formula & case & method & remark & BE(Ru 3d5/2) relative to the Fermi edge with single-line experimental calibration [eV] & ruthenium 3d5/2 core-electron binding energy shift (ΔCEBE) from the same level in the substrate [eV] \\
\hline
bare Ru(0001) & Ru atom (in C10H9Ru; bonded to 8 C, and to 3 Ru of the surface) of reacted RuCp2 (split into C10H9Ru (on Ru) and H (on Ru)), coverage 0.99 per nm² & RPBE ΔSCF on r2SCAN+rVV10 geometries & its lab check passed, but had no case like this; other products may be lower; less sure for a transition metal in a compound & 280.07 & 0.07 \\